Simulation summary

Sr2TiRuO6 in Fm-3m, No. 225 was studied in MACE-MPA-0 (machine-learned potential) (remark: doubtful: the cell and its end members may not have kept one structure), where its ΔH_mix relative to SrTiO3 (Pm-3m) and SrRuO3 (Pm-3m) equals -24.17 meV atom⁻¹.